DFT results

Crystal; System; Theory; Remark; 12 eV total electron ionisation (EI) cross-section [Å²]; 15 eV total electron ionisation (EI) cross-section [Å²]; 20 eV total electron ionisation (EI) cross-section [Å²]; 30 eV total electron ionisation (EI) cross-section [Å²]; 50 eV total electron ionisation (EI) cross-section [Å²]; 70 eV total electron ionisation (EI) cross-section [Å²]
gaseous BBr3(CO); name: tribromo(carbonyl)boron; binary-encounter-Bethe (BEB) theory on Hartree-Fock orbitals with an ωB97M-V threshold; not checked against measurements; 0.516; 2.81; 6.54; 11.3; 15.0; 15.5